DFT results

## Be2GeSiN4(114) [P-4m2]
r2SCAN results
ionization energy: 6.29 eV